Simulation summary

- In-Ga-Zn oxide (amorphous, 1:2:1 metal atomic ratio), O atom (bonded to 1 In and 2 Ga; 2.88 Å from the defect) at an O vacancy holding two H (charge +2; as one H on metal and a hydroxyl; the missing O was bonded to 2 Ga and 1 Zn; nearest metals Ga at 1.7 Å, Zn at 2.1 Å, Ga at 2.9 Å, Ga at 3.1 Å and Zn at 3.3 Å): LAK on r2SCAN geometries (remark: such values missed their lab check; a learned potential made the glass; includes a lasting rearrangement of the glass) ¹⁷O C_Q 5.54 MHz
- In-Ga-Zn oxide (amorphous, 1:3:6 metal atomic ratio), O atom (bonded to 1 In and 3 Zn; 3.50 Å from the defect) at an O vacancy (charge +2; the missing O was bonded to 1 Ga and 3 Zn; nearest metals Zn at 2.0 Å, Zn at 2.1 Å, Zn at 2.1 Å, Ga at 2.5 Å and Zn at 3.2 Å): HSE06 on r2SCAN geometries (remark: such values missed their lab check; a learned potential made the glass) ¹⁷O C_Q 1.70 MHz
- amorphous Ga2O3 (a-Ga2O3), O atom (bonded to 3 Ga at 1.84 to 2.01 Å), undefected host, quenched structure no. 7: HSE06 on r2SCAN geometries (remark: such values missed their lab check; a learned potential made the glass) ¹⁷O C_Q 6.84 MHz
- In-Ga-Zn oxide (amorphous, 1:4:1 metal atomic ratio), O atom (bonded to 3 Ga; 2.85 Å from the defect) at interstitial H (charge +1; as a hydroxyl; nearest metals Ga at 2.5 Å, Ga at 2.6 Å, Ga at 2.6 Å, Ga at 3.1 Å and Ga at 3.2 Å): HSE06 on r2SCAN geometries (remark: such values missed their lab check; a learned potential made the glass) ¹⁷O C_Q 5.18 MHz